DFT results

1. Al6Co2Ni (P-31m): AM05 (remark: doubtful: it includes the strain energy of another functional's geometry) alloy formation enthalpy from the P-3m1 parent compounds Al2Ni and Al2Co 5.922 meV/atom
2. Al6CoNi2 (P-31m): r2SCAN meta-GGA (remark: doubtful: it includes the strain energy of another functional's geometry) alloy formation enthalpy from the P-3m1 parent compounds Al2Ni and Al2Co 18.67 meV/atom